Formula, Case, Theory, Interatomic distance between bonded bismuth and chlorine atoms [Å], Bi–O(hydroxide) bond distance [Å], Distance from Bi to the nearest coordinated water oxygen [Å], Longest Bi–O(aqua) distance [Å]
aqueous [BiCl(OH)(H2O)4]⁺ ion, "pentagonal pyramidal, singlet", B3LYP-D4/C-PCM with no outer waters, 2.630, 2.120, 2.513, 2.685